First-principles data

Crystal	Case	Method	Remark	Defect formation energy E^f[X^q] for q = 0 [eV]	Defect formation energy E^f[X^q] for q = -1 [eV]	Defect formation energy E^f[X^q] for q = -2 [eV]
O at an interstitial site in amorphous In-Ga-Zn oxide (In:Ga:Zn = 5:1:6 at. ratio)	at a site where it rests at charge 0 as a peroxide ion, with O bonded to Zn at 2.05 Å, Zn at 2.16 Å, In at 2.22 Å, and O bonded to Zn at 1.94 Å, Zn at 2.24 Å, In at 2.32 Å, Zn at 2.46 Å, Fermi level at the conduction band minimum, against ½O2	HSE06 (relaxed in HSE06)	a learned potential made the glass; not checked against measurements, and a related check on crystals missed; one site in one model	0.97	0.74	-0.48